First-principles data

compound & space group & case & theory & remark & result \\
\hline
amorphous InGaZnO_x (In/Ga/Zn molar ratio 2/1/1) & - & Zn atom (bonded to 4 O at 1.95 to 2.09 Å), defect-free, melt-quenched sample 2 & r2SCAN meta-GGA & such values missed their lab check; a learned potential made the glass & C_Q(⁶⁷Zn) 53.1 MHz; quadrupolar asymmetry parameter ηQ 0.26 \\
polar o-Hf0.5Zr0.5O2 with 3.12% of the cations replaced by Mg and 1.56% of the O sites left vacant as compensation & - & (001) film, +1% biaxial strain, Zr16Hf15MgO63 SQS cell, single domain, axis 1 = long axis, axis 3 ∥ P (fluorite reference) & r2SCAN meta-GGA & not checked against measurements & stiffness tensor element c44 82 GPa; stiffness tensor element c55 70 GPa; stiffness tensor element c66 107 GPa \\
2H-phase MoSe2 (P63/mmc) with 12.5% substitution of Nb for Mo (dopant density 2.0×10²¹ cm⁻³) & - & ordered uncharged dopants in a bulk layered crystal, r2SCAN+rVV10-optimized lattice of the undoped material, spin-orbit effects ignored & TASK on r2SCAN+rVV10 geometries & the same calculation in HSE06 missed its lab check & computed Δ(EC − EV) of the pristine host with the same density p of jellium-compensated holes 0.012 eV \\
shorted FeCAP made of (111)-oriented Pca21 Hf0.5Zr0.5O2 and Ru(0001) electrodes & - & 6 cation planes thick, ordered alloy, hcp Ru strained to fit the film, abrupt single-domain model, polarization counted from cubic fluorite, with 1/4 O removed for each outermost cation at its top interface, polarized toward the top interface, at the interface that the polarization points toward & r2SCAN+rVV10 & not checked against measurements & area-normalised count of contacts from film oxygen to electrode ruthenium 4.4 per nm²; length of the shortest contact between oxygen in the film and ruthenium in the electrode 2.05 Å; average O(film)–Ru(electrode) contact distance 2.09 Å; area-normalised count of contacts from film zirconium to electrode ruthenium 17.7 per nm²; length of the shortest contact between zirconium in the film and ruthenium in the electrode 2.79 Å; average Zr(film)–Ru(electrode) contact distance 3.33 Å \\
bare NiSi(010), in the setting Pnma, whose b is the shortest axis & - & As atom (in AsH; bonded to H, and to Si and 2 Ni of the surface) of reacted AsH3 (split into AsH (on Ni and Si) and 2 × H (on Si)), coverage 0.89 per nm² & r2SCAN+rVV10 & the thin slab distorts; the surface is metastable, as it has a lower form; other products may be lower & bond distance R(As–H) 1.53 Å; r(As_ads–Si_surf) 2.40 Å; shortest As–Ni_surf bond distance 2.40 Å; maximum bond length r_max(As–Ni_surf) 2.46 Å; vertical offset Δz from the highest non-H atom of the pre-adsorption surface 1.7 Å \\
free-standing ZrO2 slab (parent phase: antipolar orthorhombic Pbca, orientation: (010), cation layers: 6) & - & planes indexed in a 10.1 × 5.3 × 5.1 Å lattice, strained by +3% along both in-plane axes, bare surfaces & one-shot HSE06 on r2SCAN+rVV10 orbitals and geometries & not checked against measurements; it may have no barrier to the lower form; only metastable; the k-mesh can miss a band edge & mean electron affinity χ of the two faces, referenced to the bulk conduction band minimum 3.61 eV \\
low-density a-InGaZnO4 (ρ = 5.24 g/cm³) & - & H atom (neighbours Ga at 1.57 Å (which has 3 O); nearest O at 2.40 and 2.65 Å) at interstitial H (charge -1; as H on metal; nearest metals Ga at 1.6 Å, Ga at 2.5 Å, In at 2.7 Å, Ga at 3.2 Å and Ga at 3.8 Å) & LAK on r2SCAN geometries & such values missed their lab check, which had only other elements; a learned potential made the glass; usually not the lowest form at this charge & nuclear quadrupole coupling constant C_Q of ²H 0.081 MHz; quadrupolar asymmetry parameter ηQ 0.02 \\
Rh2B & Pnma & crystal structure from r2SCAN, cell edges b, a, c in order of increasing length & r2SCAN + spin-orbit coupling & - & G/A (ballistic) across (111) 0.599 ×10¹⁵ S/m² \\
[Bi(C6H5N3)(H2O)8]³⁺ complex in water & - & tricapped trigonal prismatic, singlet, ligand bound by 1 ring N, protonated at ring N; ligand, in any protonation state: benzotriazole & ωB97M-V/SMD//B3LYP-D4 with no outer waters & - & intrinsic atomic orbital (IAO) charge of the Bi atom 1.80 e; intrinsic atomic orbital charge on the benzotriazole ligand 0.23 e; mean IAO charge of the aqua ligands 0.12 e; IAO charge on the most positive H 0.432 e \\
non-crystalline HfO2 with 6.7 surface OH groups per square nanometer & - & reaction [I]* + Hf(NMe2)4 → NMe2* + [I]Hf(NMe2)3 (Hf(NMe2)4 = tetrakis(dimethylamido)hafnium) at a full inhibitor layer of iodoethane (bound by EtI → C2H5* + I*; 1.7 per nm²), less one molecule per cell,, supercell area 1.19 nm², p_gas = 10 Pa & transition-state theory on rev-vdW-DF2//r2SCAN+rVV10 & not checked against measurements; from a constrained structure, not a true saddle; one patch of a glass that a learned potential made; the constraint may raise the top; with estimated vibrations & log10 of the first-order rate constant for reaction of the adsorbed species, in s⁻¹, at 250 °C 2.5 \\
abstraction reaction SiHCl3 + O → SiCl3 + OH in the gas phase & - & - & PW6B95-D3(BJ)//ωB97X-D3(BJ) & the same calculation in ωB97M-V missed its lab check on activation energies & enthalpic barrier at 298 K from infinitely separated reactants along the triplet reaction path -5.7 kJ/mol \\
wurtzite GaN & - & Ga_{N} defect, charge +1, spin 3/2, about C3v symmetry, nucleus: Ga with 4 N at 1.92 to 1.95 Å, 4.99 Å from the atom with the most spin, mean of 6 alike & r2SCAN on HSE06 geometries & - & nuclear quadrupole coupling constant (NQCC) of gallium-69 -7.64 MHz; net spin within the atom's Voronoi cell 0.008 electrons \\
W2CoB2 & Immm & r2SCAN structure, axes a < b < c & r2SCAN + spin-orbit coupling & - & resistivity–mean free path product for transport along a, constant-λ approximation 10.8 ×10⁻¹⁶ Ω m²; product of bulk resistivity and electron mean free path for current along b, with constant mean free path 8.76 ×10⁻¹⁶ Ω m²; (ρ₀λ)_c, constant mean free path 15.2 ×10⁻¹⁶ Ω m²; resistivity-mean free path product ρλ in the constant-λ approximation (from the orientationally averaged conductivity) 11.0 ×10⁻¹⁶ Ω m² \\
a parallel bilayer of MoSe2 sliding from AbA BcB to AbA CaC stacking & - & at +1% biaxial strain, sites lettered from the bottom, anions in capitals & rev-vdW-DF2 & not checked against measurements; sensitive to the choice of valence shells & Eb 22.40 meV/Å^2; sliding energy barrier 18.21 meV per unit cell; energy barrier per unit area for interlayer sliding 1.900 meV/Å^2; interlayer shear strength 500 MPa \\
an isolated pair of neutral O and V atoms & - & lowest electronic state found, spin-unrestricted & scalar-relativistic r2SCAN & - & number of spin-up minus spin-down electrons with the atoms 0.4 Å apart 1; number of spin-up minus spin-down electrons with the atoms 0.45 Å apart 1; number of spin-up minus spin-down electrons with the atoms 0.5 Å apart 1; number of spin-up minus spin-down electrons with the atoms 0.6 Å apart 3; number of spin-up minus spin-down electrons with the atoms 0.7 Å apart 3; number of spin-up minus spin-down electrons with the atoms 0.8 Å apart 3 \\
amorphous In-Ga oxide (In:Ga = 1:5) & - & Ga atom (neighbours O at 1.89, 1.90, 1.93 and 2.20 Å; H at 1.55 Å; nearest metal Ga at 2.69 Å; 1.55 Å from the defect) at an O vacancy holding one H (charge -1; as H on metal; the missing O was bonded to 3 Ga; nearest metals Ga at 2.1 Å, Ga at 2.2 Å, Ga at 2.3 Å, Ga at 3.1 Å and Ga at 3.7 Å) & r2SCAN meta-GGA & not checked against measurements; a learned potential made the glass; metals trap two of the electrons, and in HSE06 such forms are almost never as stable as charge +1; includes a lasting rearrangement of the glass; without the cell's charged background, about 0.2 eV higher per unit of positive charge; with the core hole its sign may differ & initial-state ΔBE(Ga 1s) vs. the Ga mean in the defect-free film 0.01 eV; change in the atom's initial-state Ga 1s binding energy on introducing the defect -0.04 eV \\
CH3 adsorbate on Rh(111) precovered with acetylacetonate (acac) at an areal density of 1.3 nm⁻² & - & 1.57 nm² cell, acac: acetylacetonate & optB88-vdW//rev-vdW-DF2 & the same calculation in rev-vdW-DF2 missed its lab check on clean surfaces; the clean surface's cell may differ in width & ΔΔE_ads vs. clean surface (positive = weaker binding) 0.04 eV \\
CNCNC on Ni(111) & - & - & RPBE//rev-vdW-DF2 & the same calculation in rev-vdW-DF2 missed its lab check & formation energy relative to CH4(g), NH3(g) and H2(g) 8.45 eV \\
wurtzite ZnO with Mn on 8.33% of the cation sites & - & stress-free, one quasi-random Zn44Mn4O48 cell, single domain & HSE06 hybrid DFT & not checked against measurements & stiffness tensor element c11 207 GPa; stiffness tensor element c12 120 GPa; stiffness tensor element c13 105 GPa; stiffness tensor element c33 212 GPa; stiffness tensor element c44 41 GPa \\
reaction Ru(acac)2(CO)2* → Ru(acac)2(CO)* + CO* on Ru(0001) precovered with 5.0 H per nm² & - & 1.59 nm² cell, acac: acetylacetonate & harmonic transition-state theory on rev-vdW-DF2 & this method missed its lab check on clean surfaces' barriers; the search may have missed a lower arrangement of the layer; may be too fast, as any rise to the separated fragments isn't counted & log10(kf/s⁻¹) at 200 °C 11.6; log10(kf/s⁻¹) at 300 °C 11.8; log10(kf/s⁻¹) at 400 °C 11.9 \\
diamond cubic Si & Fd-3m & F_{i} defect, defect charge of -1 & r2SCAN + T-matrix & not checked against measurements & resonance frequency for phonon scattering 2.9 THz \\
alpha-Al2O3 & - & Os_{Al} defect, spin magnetic moments of 2 and 1 μB in charge states +1 and 0, respectively & r2SCAN meta-GGA & such barriers missed their lab check, and real ones can be far lower & Marcus hole-capture barrier, q = 0 0.83 eV \\
bare CoSi2(111), ending in a Si-Co-Si trilayer & - & F atom (bonded to Si of the surface; one of 2 alike) of reacted F2 (split into 2 × F (on Si)), coverage 0.91 per nm² & r2SCAN+rVV10 & other products may be lower & r(F_ads–Si_surf) 1.60 Å; vertical offset Δz from the highest non-H atom of the pre-adsorption surface 1.5 Å \\
OH- and NH-terminated β-Si3N4(0001) (6.0 OH/nm², 6.0 NH/nm²) & - & reaction MoF6 → MoF5* + F* (opening one of the surface's Si-N bonds), 1.50 nm² supercell & HSE06-D3(BJ)//r2SCAN+rVV10 & r2SCAN+rVV10 missed its lab check on barriers; a lower path may exist; other bonds change too; the slab has a lower form & transition-state energy relative to the separated reactants 2.44 eV \\